1. FeCo8 (space group I4/mmm): r²SCAN states at the Fermi level per eV per atom of its element (Fe 3d) 0.68, states at the Fermi level per eV per atom of its element (Co 3d) 0.61
2. MgIrAs (space group Pnma): r²SCAN interband ε2 (0.5 eV) 34, interband ε2 (0.75 eV) 25, interband ε2 (1 eV) 17, interband ε2 (1.25 eV) 21, interband ε2 (1.5 eV) 23, interband ε2 (2 eV) 13
3. TiCaKCl₆ (space group C2/c): r2SCAN+U+rVV10 energy above hull 14 meV/atom, density 2.21 g/cm³
4. Si2ON2 (space group Cmc21): r2SCAN shifted to the HSE06 gap refractive index at 589 nm (along a) 1.72, refractive index at 589 nm (along b) 1.78, refractive index at 589 nm (along c) 1.80 [experiment: refractive index = 1.855 (sinoite, at 589 nm, greatest principal value), refractive index = 1.74 (sinoite, at 589 nm, least principal value)]
5. Al₃Au₈Y₃ (space group C2/m): r²SCAN reflectance (450 nm) 53 %, reflectance (550 nm) 59 %, reflectance (633 nm) 66 %, reflectance (650 nm) 67 %
6. SnInSc₂ (space group P4/mmm): r²SCAN nearest neighbours (Sc–In) 3.15 Å, nearest neighbours (Sc–Sn) 3.15 Å
7. BiHgBaK (space group F-43m): r2SCAN+rVV10 electrons per atom (filled shells, K 3p) 6.0, band centre from the valence band top (filled shells, K 3p) -14.50 eV, electrons per atom (filled shells, Ba 5p) 6.0, band centre from the valence band top (filled shells, Ba 5p) -13.69 eV, electrons per atom (filled shells, Hg 5d) 10, band centre from the valence band top (filled shells, Hg 5d) -7.13 eV
8. Hf₄BaN₆ (space group Cmcm): HSE06 computed band gap 1.25 eV
9. TaW4Mo3 (space group Pmmm): r²SCAN states at the Fermi level per eV per atom of its element (Ta 5d) 0.29, states at the Fermi level per eV per atom of its element (W 5d) 0.31, states at the Fermi level per eV per atom of its element (Mo 4d) 0.34
10. Pu3As2N2 (space group C2/m): r²SCAN states at Fermi level with spin-orbit coupling 0.63 per eV per atom
11. ordered TiTa₀.₈Nb₀.₂ (space group C2/m): r²SCAN electrons per atom (filled shells, Ti 3d) 2.9, band centre from the Fermi level (filled shells, Ti 3d) -1.15 eV, electrons per atom (filled shells, Ta 5d) 4.1, band centre from the Fermi level (filled shells, Ta 5d) -1.65 eV, electrons per atom (filled shells, Nb 4d) 4.5, band centre from the Fermi level (filled shells, Nb 4d) -1.69 eV
12. Au₃Zr₂Mg (space group P4/mmm): r²SCAN mean Bader basin volume (Mg) 5.7 Å³, mean Bader basin volume (Zr) 14.8 Å³, mean Bader basin volume (Au) 26.2 Å³